Calculated properties

transition-state theory with Eckart tunneling on PW6B95-D3(BJ)//ωB97X-D3(BJ) predicts that the gas-phase abstraction NbH3Cp2 + CH3 → NbH2Cp2 + CH4 (remark: not checked against measurements) has a log10 of the high-pressure-limit rate constant (cm³ molecule⁻¹ s⁻¹) at 100 °C of -12.9, a log10 of the high-pressure-limit rate constant (cm³ molecule⁻¹ s⁻¹) at 200 °C of -12.9, a log10 of the high-pressure-limit rate constant (cm³ molecule⁻¹ s⁻¹) at 300 °C of -12.8 and a log10 of the high-pressure-limit rate constant (cm³ molecule⁻¹ s⁻¹) at 400 °C of -12.7.

ωB97X-D3(BJ) predicts that the gas-phase oxidative-addition TS for Ru(C<sub>6</sub>H<sub>6</sub>) + HBr → RuH(C<sub>6</sub>H<sub>6</sub>)Br (singlet-state reaction) (remark: spin-contaminated) has a magnitude of the imaginary wavenumber of 522 cm^-1, a net Hirshfeld charge on the first reactant moiety of -0.13 e and an absolute value of the total spin population summed over the first reactant's atoms of 0.01.

DFT-r2SCAN predicts that a Zn atom (bonded to 4 O; 2.61 Å from the defect) at interstitial H (charge -1; as a hydroxyl; nearest metals Zn at 2.5 Å, Zn at 2.6 Å, Zn at 2.7 Å, Zn at 2.7 Å and In at 2.9 Å) in non-crystalline In-Zn oxide of metal composition In:Zn = 1:3 (remark: such values missed their lab check; a learned potential made the glass; it may ionize in a larger cell; metals trap two of the electrons, and in HSE06 such forms are almost never as stable as charge +1; includes a lasting rearrangement of the glass) has a ⁶⁷Zn quadrupolar coupling constant C_Q of 27.6 MHz and an electric field gradient asymmetry parameter of 0.65.

r²SCAN+rVV10 gives the band of the antisymmetric deformation of CH3 bonded to N (3 modes per cell) at the reacting site after the step SiMe3(NMe2) → SiMe3* + NMe2* on Mo(110) covered by half a monolayer of O in 3-fold hollow sites with (2×1) periodicity (cell covering 1.1 square nanometres) (remark: not checked against measurements; the product may have lower forms) an integrated IR absorption intensity per cell, polarised along the surface normal of 0.7 km/mol.